Computed values

According to r2SCAN, SiC [Imm2] has a longest C bond length in the first coordination shell of 1.622 Å.